* rhombohedral Co$_3$Al$_3$Si (cobalt aluminum silicide) [R-3m, no. 166]: PBEsol+DMFT largest long-lived d-shell local moment in the paramagnetic state 0.235 μ_B, highest instantaneous on-site magnetic moment of the d electrons 1.310 μ_B
* orthorhombic Pd$_2$B (palladium boride) [Pnnm, no. 58]: HISS mean density of states in a window of roughly ±0.4 eV centred on E$_F$ 0.195 states/eV per atom
* alpha-IrLi$_2$O$_3$(010) surface [C2/m, no. 12], d$_{slab}$ = 8.4 Å: DFT-HSE06 (remark: doubtful: this k-mesh is coarse for a metal) valence band maximum below the vacuum level 6.24 eV
* rhombohedral KNaHg$_2$Br$_6$ (potassium sodium mercury bromide) [R-3, no. 148], (11-20) facet, d$_{slab}$ = 10.7 Å: DFT-HSE06 theoretical electronic band gap 3.75 eV